Simulation summary

crystal  space group  system  method  remark  ΔE_sub [eV]
Ca₅ZnO₆  C2/m  zinc-site gallium (Ga(Zn)), on 1 of 4 sublattice sites  HSE06 hybrid DFT  -  1.3
BaAu₂GaGe  Cmme  gallium-site copper (Cu(Ga)), on 1 of 6 sublattice sites  SG4  doubtful: it includes the strain energy of another functional's geometry  1.0